First-principles data

Sr2Bi2Se5 (P-3m1) | rev-vdW-DF2 | bulk modulus 39 GPa
MgMn2Se4 (Fd-3m), spins ferromagnetic | DFT-PBE | net magnetization 0.61 μ_B/atom
orthorhombic Al₃AsSb₂ (Imm2, orthorhombic), (001) in-plane biaxial strain of +1.6% | PET-OMat-S (machine-learned potential) (remark: without LO-TO splitting) | top zone-centre optical mode 326 cm-1
AsB3O6 (C2) | DFT-PBEsol (remark: without LO-TO splitting) | top zone-centre optical mode 1468 cm-1